Simulation summary

Calculations on the reaction chain-C6* → CCCC* + C2* on Ru/Si-terminated CsCl-type RuSi(110) (chain-C6: a chain of bare carbon atoms) with harmonic transition-state theory on optB88-vdW//rev-vdW-DF2 (remark: the same calculation in rev-vdW-DF2 missed its lab check on barriers; the surface itself rearranges; a much lower path may exist) yield a 200 °C forward rate constant, log10(k/s⁻¹) of -6.2, a 300 °C forward rate constant, log10(k/s⁻¹) of -3.0, a 400 °C forward rate constant, log10(k/s⁻¹) of -0.7 and a log10(k_rev/s⁻¹) at 300 °C, per site at unit coverages of 3.9.
With harmonic transition-state theory on r2SCAN+rVV10//rev-vdW-DF2, we obtain for *CH3OH → *CH3O + *H over Mo(321) (remark: the same calculation in rev-vdW-DF2 missed its lab check on barriers) a 200 °C forward rate constant, log10(k/s⁻¹) of 10.9, a 300 °C forward rate constant, log10(k/s⁻¹) of 11.3, a 400 °C forward rate constant, log10(k/s⁻¹) of 11.6, a log10(k_rev/s⁻¹) at 300 °C, per site at unit coverages of -5.9 and a base-10 logarithm of the reactive sticking coefficient at 300 °C of 0.0.
With harmonic transition-state theory on optB88-vdW//rev-vdW-DF2, we obtain for the reaction Ti(CH3NCH2)(N(CH3)2)2(Cp)* → Ti(N(CH3)2)2(Cp)* + CH3NCH2* on Al-terminated γ-TiAl(110) (remark: the same calculation in rev-vdW-DF2 missed its lab check on barriers; the program warned about an electronic state) a 200 °C forward rate constant, log10(k/s⁻¹) of 7.7, a 300 °C forward rate constant, log10(k/s⁻¹) of 8.4, a 400 °C forward rate constant, log10(k/s⁻¹) of 8.9 and a log10(k_rev/s⁻¹) at 300 °C, per site at unit coverages of -1.3.
Calculations on the reaction Ru(C6H6)* + O* → Ru(cyclo[CCHCHCHCHCH])* + OH* on Ru(10-11) with harmonic transition-state theory on rev-vdW-DF2 (remark: this method missed its lab check on barriers) yield a log10 of the forward rate constant in s⁻¹ at 200 °C, per site at unit coverages of -2.6, a log10 of the forward rate constant in s⁻¹ at 300 °C, per site at unit coverages of 0.3, a log10 of the forward rate constant in s⁻¹ at 400 °C, per site at unit coverages of 2.3 and a log10(k_rev/s⁻¹) at 300 °C, per site at unit coverages of 3.1.